First-principles data

With r2SCAN meta-GGA, we obtain for KCo$_{3}$O$_{6}$ (Pmm2, no. 25) a crystal density of 4.01 g/cm^3, an energy above the convex hull of competing phases of 59 meV atom⁻¹ and an atomization energy per atom of 4.55 eV/atom.
With r2SCAN meta-GGA, we obtain for AcTaO$_{4}$ (P2/c, no. 13) a crystal density of 8.85 g/cm^3 and an atomization energy per atom of 7.28 eV/atom.
Calculations on AgNb$_{3}$F$_{18}$ (R$\bar{3}$, no. 148) with r2SCAN+rVV10 yield a crystal density of 4.09 g/cm^3, an energy above the convex hull of competing phases of 17 meV atom⁻¹ and an atomization energy per atom of 4.74 eV/atom.
Calculations on NiPtGe (P4/nmm, no. 129) with r2SCAN meta-GGA yield a crystal density of 13.31 g/cm^3, an energy above the convex hull of competing phases of -15 meV atom⁻¹, an atomization energy per atom of 5.11 eV/atom and a total density of states (TDOS) at E$_{F}$ of 0.13 per eV per atom.
Calculations on Na$_{3}$LiDy$_{4}$Pd$_{24}$O$_{32}$ (Im$\bar{3}$, no. 204) (spin polarization neglected) with r2SCAN meta-GGA yield a crystal density of 8.29 g/cm^3 and a total density of states (TDOS) at E$_{F}$ of 0.14 per eV per atom.
Calculations on LuTiN$_{2}$ (R$\bar{3}$m, no. 166) with r2SCAN meta-GGA yield a crystal density of 9.29 g/cm^3, an energy above the convex hull of competing phases of 86 meV atom⁻¹, an atomization energy per atom of 6.54 eV/atom and a total density of states (TDOS) at E$_{F}$ of 0.34 per eV per atom.
With r2SCAN meta-GGA, we obtain for V$_{5}$As$_{2}$Se$_{2}$ (C2/m, no. 12) a crystal density of 6.25 g/cm^3, an energy above the convex hull of competing phases of 116 meV atom⁻¹, an atomization energy per atom of 4.48 eV/atom and a total density of states (TDOS) at E$_{F}$ of 0.51 per eV per atom.
Calculations on Au11Be6AgO24 (Cm, #8) with r2SCAN+rVV10 yield a crystal density of 8.82 g/cm^3, an energy above the convex hull of competing phases of 81 meV atom⁻¹ and an atomization energy per atom of 4.18 eV/atom.
With r2SCAN meta-GGA, we obtain for MgAlHf$_{2}$N$_{4}$ (P4/mmm, no. 123) a crystal density of 9.05 g/cm^3, an energy above the convex hull of competing phases of 210 meV atom⁻¹, an atomization energy per atom of 6.18 eV/atom and a total density of states (TDOS) at E$_{F}$ of 0.12 per eV per atom.
Calculations on Ta$_{2}$CoAl$_{3}$ (R$\bar{3}$m, no. 166) with r2SCAN meta-GGA yield a crystal density of 9.49 g/cm^3, an atomization energy per atom of 5.67 eV/atom and a total density of states (TDOS) at E$_{F}$ of 0.336 per eV per atom.
Calculations on Ir3In3Ge4 (Im-3m) with r2SCAN meta-GGA yield a crystal density of 10.91 g/cm^3, an energy above the convex hull of competing phases of -57 meV atom⁻¹, an atomization energy per atom of 4.73 eV/atom and a total density of states (TDOS) at E$_{F}$ of 0.31 per eV per atom.
With r2SCAN meta-GGA, we obtain for Y3HfN4 (Cmmm) a crystal density of 7.60 g/cm^3, an energy above the convex hull of competing phases of 10 meV atom⁻¹, an atomization energy per atom of 6.70 eV/atom and a total density of states (TDOS) at E$_{F}$ of 0.14 per eV per atom.
Calculations on RbAgZrTe$_{2}$S (P2$_{1}$/m, no. 11) with r2SCAN meta-GGA yield a crystal density of 5.33 g/cm^3, an energy above the convex hull of competing phases of -11 meV atom⁻¹ and an atomization energy per atom of 3.95 eV/atom.
With r2SCAN+rVV10, we obtain for Sc$_{6}$Ge$_{7}$Br (Cmcm, no. 63) a crystal density of 5.29 g/cm^3, an energy above the convex hull of competing phases of 41 meV atom⁻¹ and an atomization energy per atom of 4.83 eV/atom.
With r2SCAN meta-GGA, we obtain for ZrGeSb (P4/nmm, no. 129) a crystal density of 7.46 g/cm^3, an atomization energy per atom of 4.69 eV/atom and a total density of states (TDOS) at E$_{F}$ of 0.318 per eV per atom.
With r2SCAN meta-GGA, we obtain for ThCu$_{4}$In (F$\bar{4}$3m, no. 216) a crystal density of 10.07 g/cm^3, an energy above the convex hull of competing phases of 116 meV atom⁻¹, an atomization energy per atom of 4.12 eV/atom and a total density of states (TDOS) at E$_{F}$ of 0.60 per eV per atom.
Calculations on LiLa2AgTe4 (P-4) with r2SCAN+rVV10 yield a crystal density of 5.58 g/cm^3, an energy above the convex hull of competing phases of 88 meV atom⁻¹ and an atomization energy per atom of 4.25 eV/atom.
Calculations on Sr2SF2 (I4/mmm) with r2SCAN+rVV10 yield a crystal density of 4.25 g/cm^3, an energy above the convex hull of competing phases of 74 meV atom⁻¹ and an atomization energy per atom of 5.24 eV/atom.
With r2SCAN meta-GGA, we obtain for AgGe$_{20}$O$_{36}$ (P$\bar{1}$, no. 2) a crystal density of 5.96 g/cm^3, an energy above the convex hull of competing phases of 43 meV atom⁻¹, an atomization energy per atom of 4.88 eV/atom and a total density of states (TDOS) at E$_{F}$ of 0.03 per eV per atom.
Calculations on Ta$_{2}$WSeS$_{5}$ (Cm, no. 8) with r2SCAN+D4 yield a crystal density of 7.38 g/cm^3, an energy above the convex hull of competing phases of 20 meV atom⁻¹ and a total density of states (TDOS) at E$_{F}$ of 0.52 per eV per atom.
Calculations on LaPb$_{7}$ (P4/mmm, no. 123) with r2SCAN meta-GGA yield a crystal density of 10.71 g/cm^3, an energy above the convex hull of competing phases of 47 meV atom⁻¹, an atomization energy per atom of 3.18 eV/atom and a total density of states (TDOS) at E$_{F}$ of 0.59 per eV per atom.
With r2SCAN meta-GGA, we obtain for La2MgSiO6 (R-3) a crystal density of 6.40 g/cm^3, an energy above the convex hull of competing phases of 40 meV atom⁻¹ and an atomization energy per atom of 6.56 eV/atom.
With r2SCAN meta-GGA, we obtain for Cs2HfO3 (Cmce) a crystal density of 5.53 g/cm^3, an energy above the convex hull of competing phases of 77 meV atom⁻¹ and an atomization energy per atom of 5.33 eV/atom.
Calculations on Y$_{3}$AlO$_{6}$ (R$\bar{3}$, no. 148) with r2SCAN meta-GGA yield a crystal density of 4.96 g/cm^3, an energy above the convex hull of competing phases of 59 meV atom⁻¹ and an atomization energy per atom of 7.00 eV/atom.